Nb₅Si₃B (P6₃/mcm) by r2SCAN, at 300 K with vibrations -> mean atomic volume at room temperature (r²SCAN, lattice vibrations included) 14.89 Å3/atom
Hg₂Nb₂O₇ (Fd3̄m) by HSE (remark: without LO-TO splitting) -> highest optical phonon frequency at Γ 892 cm-1
Li₂BeSiS₄ (I4̄) by an independent-particle absorption spectrum (r2SCAN+rVV10, shifted to HSE06's gap) -> computed optical absorption edge minus bandgap 0.82 eV, double refraction for 589 nm light 0.011, refractive index n (λ = 589 nm) 2.19
Mg₇Ga (P4/mmm) by r2SCAN+rVV10 -> net transport spin polarization along the majority-spin direction 0.00 %, square root of the Fermi-surface average of v_F² 10.75 10⁵ m/s, lowest intraband plasma frequency over all polarization directions 6.87 eV, resistivity–mean free path product 11.5 10⁻¹⁶ Ω m², resistivity × electron MFP, best axis 11.4 10⁻¹⁶ Ω m², resistivity × electron MFP, worst axis 11.9 10⁻¹⁶ Ω m²
L12 scandium trialuminide by r2SCAN, from the Fermi surface -> average Drude plasma frequency 5.94 eV
MnRu₃ (P6₃/mmc) by r²SCAN -> shear modulus 133 GPa, elastic modulus 335 GPa
CsY₃O₅ (Pnma) by HSE -> magnetic moment per atom 0.00 Bohr magnetons per atom
CuGa₂AsTe₂ (I4̄m2) by r2SCAN+rVV10 -> computed energy band gap 0.38 eV